{"formula": "interstitial oxygen in a monoclinic HfO2(010) stack between TiN(001) electrodes, enriched by 7.5 O per nm²", "case": "at interface 2, within the outer electrode plane, coverage 9.4×10¹³ cm⁻²", "xc": "DFT-HSE06", "remark": "one site in one model; the defect moves or rebonds away from this site; includes a wider rearrangement of the stack; only its sign was checked against measurements", "shift of the electron barrier (positive if the effective work function rises) [eV]": -0.01}